DFT results

## Al2S3 (C2/m, #12)
PET-MAD-S 1.6+D3(BJ) (machine-learned potential) results
total energy with respect to the I41md structure: -32.61 meV atom⁻¹